{"formula": "low-density non-crystalline InGaZnO4 (mass density 5.24 g/cm³)", "case": "O atom (neighbours Ga at 1.94 Å (which has 3 O), Zn at 1.95 Å (4 O), In at 2.04 Å (5 O); 2.61 Å from the defect) at an O vacancy with one H 2.1 Å away (charge -1; as H on metal; the missing O was bonded to 2 Ga and 1 Zn; the metals nearest to the vacant site are Ga at 1.4 Å, Ga at 1.4 Å, Zn at 1.9 Å, Ga at 3.8 Å and In at 3.8 Å)", "xc": "r2SCAN", "remark": "not checked against measurements; a learned potential made the glass; metals trap two of the electrons, and in HSE06 such forms are almost never as stable as charge +1; without the cell's charged background, about 0.2 eV higher per unit of positive charge; with the core hole its sign may differ", "O 1s binding energy shift without final-state effects, relative to the O average in the defect-free film [eV]": -0.27, "O 1s binding energy shift without final-state effects, relative to the same atom in the absence of the defect [eV]": -0.27}
{"formula": "amorphous In-Ga-Zn-O (In:Ga:Zn = 4:1:1)", "case": "O atom (bonded to 4 In; 3.19 Å from the defect) at an O vacancy holding one H (charge +1; as H on metal; the missing O was bonded to 2 In, 1 Ga and 1 Zn; nearest metals Ga at 1.9 Å, In at 2.3 Å, Zn at 2.5 Å, In at 2.7 Å and In at 3.9 Å)", "xc": "r2SCAN", "remark": "not checked against measurements; a learned potential made the glass; without the cell's charged background, about 0.2 eV higher per unit of positive charge; with the core hole its sign may differ", "O 1s binding energy shift without final-state effects, relative to the O average in the defect-free film [eV]": 0.50, "O 1s binding energy shift without final-state effects, relative to the same atom in the absence of the defect [eV]": 0.13}
{"formula": "amorphous indium zinc oxide with an atomic In:Zn ratio of 2:1", "case": "O atom (bonded to 2 In and 1 Zn; to 3 In and 1 Zn without the defect; 1.90 Å from the defect) at an O vacancy holding one H (charge +1; as H on metal; the missing O was bonded to 3 In and 1 Zn; nearest metals In at 2.3 Å, In at 2.4 Å, In at 2.4 Å, Zn at 2.7 Å and In at 2.9 Å)", "xc": "r2SCAN", "remark": "not checked against measurements; a learned potential made the glass; the structure isn't a minimum in HSE06; includes a lasting rearrangement of the glass; without the cell's charged background, about 0.2 eV higher per unit of positive charge; with the core hole its sign may differ", "O 1s binding energy shift without final-state effects, relative to the O average in the defect-free film [eV]": 0.02, "O 1s binding energy shift without final-state effects, relative to the same atom in the absence of the defect [eV]": 0.05}
{"formula": "amorphous indium gallium oxide with an atomic In:Ga ratio of 1:5", "case": "O atom (neighbours Ga at 1.87 Å (which has 4 O), Ga at 1.88 Å (4 O), Ga at 1.97 Å (4 O); 1.99 Å from the defect) at an O vacancy (charge +2; the missing O was bonded to 1 In and 2 Ga; nearest metals Ga at 2.1 Å, Ga at 2.3 Å, In at 2.4 Å, Ga at 3.1 Å and Ga at 3.2 Å)", "xc": "r2SCAN", "remark": "not checked against measurements; a learned potential made the glass; includes a lasting rearrangement of the glass; without the cell's charged background, about 0.2 eV higher per unit of positive charge; with the core hole its sign may differ", "O 1s binding energy shift without final-state effects, relative to the O average in the defect-free film [eV]": 0.58, "O 1s binding energy shift without final-state effects, relative to the same atom in the absence of the defect [eV]": 1.04}
{"formula": "amorphous In-Ga oxide (In:Ga = 1:1)", "case": "O atom (bonded to 3 In and 1 Ga; to 2 In and 1 Ga without the defect; 3.65 Å from the defect) at an O vacancy (charge +2; the missing O was bonded to 3 In and 1 Ga; nearest metals In at 2.4 Å, In at 2.4 Å, Ga at 2.5 Å, In at 2.6 Å and Ga at 3.1 Å)", "xc": "r2SCAN", "remark": "not checked against measurements; a learned potential made the glass; includes a lasting rearrangement of the glass; without the cell's charged background, about 0.2 eV higher per unit of positive charge; with the core hole its sign may differ", "O 1s binding energy shift without final-state effects, relative to the O average in the defect-free film [eV]": 0.28, "O 1s binding energy shift without final-state effects, relative to the same atom in the absence of the defect [eV]": 0.61}
{"formula": "amorphous In-Ga-Zn-O (In:Ga:Zn = 1:1:4)", "case": "O atom (bonded to 2 In and 2 Zn; 2.96 Å from the defect) at interstitial H (charge +1; as a hydroxyl; nearest metals Zn at 2.4 Å, Ga at 2.4 Å, Zn at 2.6 Å, In at 2.7 Å and Ga at 2.8 Å)", "xc": "r2SCAN", "remark": "not checked against measurements; a learned potential made the glass; includes a lasting rearrangement of the glass; without the cell's charged background, about 0.2 eV higher per unit of positive charge; with the core hole its sign may differ", "O 1s binding energy shift without final-state effects, relative to the O average in the defect-free film [eV]": 0.48, "O 1s binding energy shift without final-state effects, relative to the same atom in the absence of the defect [eV]": 0.21}
{"formula": "amorphous indium zinc oxide with an atomic In:Zn ratio of 1:3", "case": "O atom (bonded to 2 In and 2 Zn; 3.92 Å from the defect) at an O vacancy with one H 3.5 Å away (charge -1; as H on metal; the missing O was bonded to 1 In and 3 Zn; the metals nearest to the vacant site are Zn at 1.5 Å, Zn at 2.0 Å, Zn at 2.1 Å, In at 2.1 Å and In at 3.5 Å)", "xc": "r2SCAN", "remark": "not checked against measurements; a learned potential made the glass; it may ionize in a larger cell; metals trap two of the electrons, and in HSE06 such forms are almost never as stable as charge +1; without the cell's charged background, about 0.2 eV higher per unit of positive charge; with the core hole its sign may differ", "O 1s binding energy shift without final-state effects, relative to the O average in the defect-free film [eV]": 0.14, "O 1s binding energy shift without final-state effects, relative to the same atom in the absence of the defect [eV]": -0.26}
{"formula": "amorphous indium zinc oxide with an atomic In:Zn ratio of 1:2", "case": "O atom (bonded to 2 In and 2 Zn; 2.79 Å from the defect) at an O vacancy with two H 4.3 Å away (charge 0; as two H on metals; the missing O was bonded to 4 In; the metals nearest to the vacant site are In at 2.2 Å, In at 2.7 Å, In at 2.7 Å, In at 2.9 Å and Zn at 3.0 Å)", "xc": "r2SCAN", "remark": "not checked against measurements; a learned potential made the glass; includes a lasting rearrangement of the glass; with the core hole its sign may differ", "O 1s binding energy shift without final-state effects, relative to the O average in the defect-free film [eV]": 0.22, "O 1s binding energy shift without final-state effects, relative to the same atom in the absence of the defect [eV]": -0.02}
{"formula": "amorphous Ga-Zn oxide (Ga:Zn = 5:1)", "case": "O atom (bonded to 2 Ga and 1 Zn; 3.21 Å from the defect) at an O vacancy (charge 0; the missing O was bonded to 3 Ga; nearest metals Ga at 1.3 Å, Ga at 1.4 Å, Ga at 3.0 Å, Ga at 3.2 Å and Ga at 3.5 Å)", "xc": "r2SCAN", "remark": "not checked against measurements; a learned potential made the glass; includes a lasting rearrangement of the glass; with the core hole its sign may differ", "O 1s binding energy shift without final-state effects, relative to the O average in the defect-free film [eV]": -0.05, "O 1s binding energy shift without final-state effects, relative to the same atom in the absence of the defect [eV]": 0.25}
{"formula": "amorphous gallium zinc oxide with an atomic Ga:Zn ratio of 1:1", "case": "O atom (bonded to 2 Ga and 2 Zn; to 1 Ga and 2 Zn without the defect; 1.67 Å from the defect) at an O vacancy holding one H (charge +1; as H on metal; the missing O was bonded to 2 Ga and 1 Zn; nearest metals Ga at 1.6 Å, Ga at 2.0 Å, Zn at 2.5 Å, Zn at 3.1 Å and Zn at 3.3 Å)", "xc": "r2SCAN", "remark": "not checked against measurements; a learned potential made the glass; without the cell's charged background, about 0.2 eV higher per unit of positive charge; with the core hole its sign may differ", "O 1s binding energy shift without final-state effects, relative to the O average in the defect-free film [eV]": 0.88, "O 1s binding energy shift without final-state effects, relative to the same atom in the absence of the defect [eV]": 1.20}
{"formula": "amorphous In-Ga-Zn-O (In:Ga:Zn = 3:1:2)", "case": "O atom (bonded to 2 In and 2 Zn; 3.49 Å from the defect) at an O vacancy (charge +2; the missing O was bonded to 3 In; nearest metals In at 2.5 Å, In at 2.6 Å, In at 3.0 Å, Zn at 3.2 Å and Zn at 3.4 Å)", "xc": "r2SCAN", "remark": "not checked against measurements; a learned potential made the glass; without the cell's charged background, about 0.2 eV higher per unit of positive charge; with the core hole its sign may differ", "O 1s binding energy shift without final-state effects, relative to the O average in the defect-free film [eV]": 0.48, "O 1s binding energy shift without final-state effects, relative to the same atom in the absence of the defect [eV]": 0.13}
{"formula": "amorphous indium gallium oxide with an atomic In:Ga ratio of 3:1", "case": "O atom (bonded to 2 In and 2 Ga; 3.99 Å from the defect) at interstitial H (charge +1; as a hydroxyl; nearest metals Ga at 2.2 Å, In at 2.6 Å, In at 3.0 Å, Ga at 3.1 Å and In at 3.2 Å)", "xc": "r2SCAN", "remark": "not checked against measurements; a learned potential made the glass; without the cell's charged background, about 0.2 eV higher per unit of positive charge; with the core hole its sign may differ", "O 1s binding energy shift without final-state effects, relative to the O average in the defect-free film [eV]": 0.47, "O 1s binding energy shift without final-state effects, relative to the same atom in the absence of the defect [eV]": -0.01}
{"formula": "amorphous In-Ga-Zn-O (In:Ga:Zn = 2:1:1)", "case": "O atom (bonded to 1 In, 1 Ga and 2 Zn; 3.00 Å from the defect) at an O vacancy with one H 2.3 Å away (charge -1; as H on metal; the missing O was bonded to 1 In, 1 Ga and 1 Zn; the metals nearest to the vacant site are Ga at 1.6 Å, In at 1.8 Å, Zn at 2.6 Å, Zn at 2.9 Å and Ga at 3.4 Å)", "xc": "r2SCAN", "remark": "not checked against measurements; a learned potential made the glass; metals trap two of the electrons, and in HSE06 such forms are almost never as stable as charge +1; without the cell's charged background, about 0.2 eV higher per unit of positive charge; with the core hole its sign may differ", "O 1s binding energy shift without final-state effects, relative to the O average in the defect-free film [eV]": 0.08, "O 1s binding energy shift without final-state effects, relative to the same atom in the absence of the defect [eV]": 0.16}
{"formula": "amorphous indium zinc oxide with an atomic In:Zn ratio of 5:1", "case": "O atom (bonded to 4 In; 3.76 Å from the defect) at an O vacancy (charge +2; the missing O was bonded to 1 In and 2 Zn; nearest metals Zn at 2.0 Å, Zn at 2.1 Å, In at 2.3 Å, Zn at 3.2 Å and In at 3.6 Å)", "xc": "r2SCAN", "remark": "not checked against measurements; a learned potential made the glass; without the cell's charged background, about 0.2 eV higher per unit of positive charge; with the core hole its sign may differ", "O 1s binding energy shift without final-state effects, relative to the O average in the defect-free film [eV]": 0.58, "O 1s binding energy shift without final-state effects, relative to the same atom in the absence of the defect [eV]": 0.03}
{"formula": "amorphous indium zinc oxide with an atomic In:Zn ratio of 1:1", "case": "O atom (bonded to 2 In and 1 Zn; 3.59 Å from the defect) at an O vacancy holding one H (charge +1; as H on metal; the missing O was bonded to 1 In and 2 Zn; nearest metals Zn at 1.8 Å, In at 2.1 Å, Zn at 2.4 Å, Zn at 3.4 Å and Zn at 3.5 Å)", "xc": "r2SCAN", "remark": "not checked against measurements; a learned potential made the glass; the structure isn't a minimum in HSE06; without the cell's charged background, about 0.2 eV higher per unit of positive charge; with the core hole its sign may differ", "O 1s binding energy shift without final-state effects, relative to the O average in the defect-free film [eV]": -0.06, "O 1s binding energy shift without final-state effects, relative to the same atom in the absence of the defect [eV]": 0.17}
{"formula": "amorphous indium gallium oxide with an atomic In:Ga ratio of 1:2", "case": "O atom (bonded to 2 In and 1 Ga; 3.52 Å from the defect) at an O vacancy with one H 4.3 Å away (charge +1; as H on metal; the missing O was bonded to 1 In and 2 Ga; the metals nearest to the vacant site are Ga at 1.9 Å, In at 2.0 Å, Ga at 2.3 Å, In at 2.9 Å and Ga at 3.5 Å)", "xc": "r2SCAN", "remark": "not checked against measurements; a learned potential made the glass; without the cell's charged background, about 0.2 eV higher per unit of positive charge; with the core hole its sign may differ", "O 1s binding energy shift without final-state effects, relative to the O average in the defect-free film [eV]": -0.01, "O 1s binding energy shift without final-state effects, relative to the same atom in the absence of the defect [eV]": -0.29}
{"formula": "amorphous In-Ga-Zn-O (In:Ga:Zn = 10:1:1)", "case": "O atom (bonded to 3 In; 3.03 Å from the defect) at an O vacancy with one H 3.6 Å away (charge -1; as H on metal; the missing O was bonded to 3 In and 1 Zn; the metals nearest to the vacant site are In at 1.7 Å, In at 2.0 Å, In at 2.3 Å, In at 3.5 Å and In at 3.9 Å)", "xc": "r2SCAN", "remark": "not checked against measurements; a learned potential made the glass; it may ionize in a larger cell; metals trap two of the electrons, and in HSE06 such forms are almost never as stable as charge +1; without the cell's charged background, about 0.2 eV higher per unit of positive charge; with the core hole its sign may differ", "O 1s binding energy shift without final-state effects, relative to the O average in the defect-free film [eV]": -0.48, "O 1s binding energy shift without final-state effects, relative to the same atom in the absence of the defect [eV]": -0.04}
{"formula": "amorphous gallium zinc oxide with an atomic Ga:Zn ratio of 1:2", "case": "O atom (bonded to 1 Ga and 2 Zn; 3.22 Å from the defect) at interstitial H (charge -1; as a hydroxyl; nearest metals Ga at 2.4 Å, Ga at 2.5 Å, Zn at 2.8 Å, Ga at 2.8 Å and Zn at 3.3 Å)", "xc": "r2SCAN", "remark": "not checked against measurements; a learned potential made the glass; it may ionize in a larger cell; metals trap two of the electrons, and in HSE06 such forms are almost never as stable as charge +1; includes a lasting rearrangement of the glass; without the cell's charged background, about 0.2 eV higher per unit of positive charge; with the core hole its sign may differ", "O 1s binding energy shift without final-state effects, relative to the O average in the defect-free film [eV]": -0.05, "O 1s binding energy shift without final-state effects, relative to the same atom in the absence of the defect [eV]": -0.31}
{"formula": "amorphous In-Ga-Zn-O (In:Ga:Zn = 1:2:1)", "case": "O atom (bonded to 1 Ga and 2 Zn; 3.48 Å from the defect) at interstitial H (charge -1; as H on metal; nearest metals Zn at 1.6 Å, Ga at 1.8 Å, Ga at 2.6 Å, Ga at 3.2 Å and In at 3.2 Å)", "xc": "r2SCAN", "remark": "not checked against measurements; a learned potential made the glass; usually not the lowest form at this charge; includes a lasting rearrangement of the glass; without the cell's charged background, about 0.2 eV higher per unit of positive charge; with the core hole its sign may differ", "O 1s binding energy shift without final-state effects, relative to the O average in the defect-free film [eV]": -0.95, "O 1s binding energy shift without final-state effects, relative to the same atom in the absence of the defect [eV]": -0.52}
{"formula": "amorphous In-Ga-Zn-O (In:Ga:Zn = 1:3:6)", "case": "O atom (bonded to 1 In, 1 Ga and 1 Zn; 2.63 Å from the defect) at an O vacancy holding one H (charge -1; as H on metal; the missing O was bonded to 1 Ga and 3 Zn; nearest metals Zn at 1.5 Å, Ga at 1.7 Å, Zn at 2.0 Å, Zn at 2.3 Å and Ga at 3.5 Å)", "xc": "r2SCAN", "remark": "not checked against measurements; a learned potential made the glass; metals trap two of the electrons, and in HSE06 such forms are almost never as stable as charge +1; without the cell's charged background, about 0.2 eV higher per unit of positive charge; with the core hole its sign may differ", "O 1s binding energy shift without final-state effects, relative to the O average in the defect-free film [eV]": -0.35, "O 1s binding energy shift without final-state effects, relative to the same atom in the absence of the defect [eV]": -0.11}
{"formula": "amorphous In-Ga-Zn-O (In:Ga:Zn = 2:1:3)", "case": "O atom (neighbours In at 2.15 Å (which has 6 O), In at 2.15 Å (6 O), In at 2.18 Å (5 O), In at 2.19 Å (5 O); 2.98 Å from the defect) at an O vacancy holding one H (charge +1; as H on metal; the missing O was bonded to 2 In and 2 Zn; nearest metals Zn at 2.0 Å, In at 2.3 Å, In at 2.3 Å, Zn at 3.0 Å and Zn at 3.1 Å)", "xc": "r2SCAN", "remark": "not checked against measurements; a learned potential made the glass; without the cell's charged background, about 0.2 eV higher per unit of positive charge; with the core hole its sign may differ", "O 1s binding energy shift without final-state effects, relative to the O average in the defect-free film [eV]": 0.62, "O 1s binding energy shift without final-state effects, relative to the same atom in the absence of the defect [eV]": 0.47}
{"formula": "amorphous In-Ga oxide (In:Ga = 2:1)", "case": "O atom (bonded to 3 In and 1 Ga; to 2 In and 1 Ga without the defect; 2.97 Å from the defect) at interstitial H (charge -1; as H on metal; nearest metals In at 1.9 Å, In at 1.9 Å, Ga at 2.6 Å, In at 3.2 Å and Ga at 3.3 Å)", "xc": "r2SCAN", "remark": "not checked against measurements; a learned potential made the glass; usually not the lowest form at this charge; includes a lasting rearrangement of the glass; without the cell's charged background, about 0.2 eV higher per unit of positive charge; with the core hole its sign may differ", "O 1s binding energy shift without final-state effects, relative to the O average in the defect-free film [eV]": -0.16, "O 1s binding energy shift without final-state effects, relative to the same atom in the absence of the defect [eV]": 0.40}
{"formula": "amorphous In-Ga-Zn-O (In:Ga:Zn = 1:3:2)", "case": "O atom (bonded to 1 Ga and 2 Zn; 1.85 Å from the defect) at interstitial H (charge +1; as a hydroxyl; nearest metals Zn at 2.2 Å, Zn at 2.4 Å, In at 2.6 Å, Zn at 2.6 Å and Ga at 2.9 Å)", "xc": "r2SCAN", "remark": "not checked against measurements; a learned potential made the glass; without the cell's charged background, about 0.2 eV higher per unit of positive charge; with the core hole its sign may differ", "O 1s binding energy shift without final-state effects, relative to the O average in the defect-free film [eV]": 0.35, "O 1s binding energy shift without final-state effects, relative to the same atom in the absence of the defect [eV]": 0.58}
{"formula": "amorphous In-Ga-Zn-O (In:Ga:Zn = 1:1:2)", "case": "O atom (bonded to 1 In, 1 Ga and 2 Zn; 3.13 Å from the defect) at an O vacancy holding one H (charge +1; as H on metal; the missing O was bonded to 2 In and 2 Zn; nearest metals Zn at 1.7 Å, In at 2.2 Å, In at 2.5 Å, Zn at 2.7 Å and Ga at 3.2 Å)", "xc": "r2SCAN", "remark": "not checked against measurements; a learned potential made the glass; without the cell's charged background, about 0.2 eV higher per unit of positive charge; with the core hole its sign may differ", "O 1s binding energy shift without final-state effects, relative to the O average in the defect-free film [eV]": 0.31, "O 1s binding energy shift without final-state effects, relative to the same atom in the absence of the defect [eV]": 0.13}